Calculated properties

HSE06 run on 4H-SiC in P63mc, N on C's site next to Ti on Si's site, 4H polytype, charge 0, spin 1/2, on the hexagonal site of C and the quasi-cubic site of Si, about Cs symmetry, nucleus: Si with 4 C at 1.85 to 1.91 Å, 3.22 Å from the atom with the most spin, mean of 2 alike finished: local spin population from Voronoi analysis = 0.006 electrons, atomic s spin population ρ_s (PAW sphere) = 0.001 electrons, p-orbital spin population in the atom's PAW sphere = 0.001 electrons
PBEsol on HSE06 geometries run on HfO2 in Pca2_1, carbon replacing oxygen complexed with nitrogen replacing oxygen, charge 0, spin 1/2, on the O site with 4 Hf at a mean 2.18 Å and the O site with 4 Hf at a mean 2.18 Å, about C1 symmetry, nucleus: Hf with 6 O at 2.03 to 2.38 Å and 1 C at 2.57 Å, 2.57 Å from the atom with the most spin (remark: the electron may be partly the host's own) finished: local spin population from Voronoi analysis = 0.048 electrons